First-principles data

- gas-phase dissociation SnCl2(NMe2)2 → SnCl(NMe2)2 + Cl: PBE0-D3(BJ)//ωB97X-D3(BJ) (remark: not checked against measurements) bond dissociation energy D_0 3.55 eV
- the gas-phase dissociation NHiPr → (CH3)2CNH + H, parent molecule: isopropylaminyl radical: B2GP-PLYP-D3(BJ)//ωB97X-D3(BJ) (remark: not checked against measurements) bond dissociation energy D_0 0.93 eV
- the gas-phase dissociation SiH3(iPr) → SiH2(iPr) + H: CCSD(T)//ωB97X-D3(BJ) (remark: not checked against measurements) bond dissociation energy D_0 3.93 eV
- gas-phase dissociation RhMe(CO)3 → RhMe(CO)2 + CO: PBE0-D3(BJ)//ωB97X-D3(BJ) (remark: not checked against measurements) bond dissociation energy D_0 1.55 eV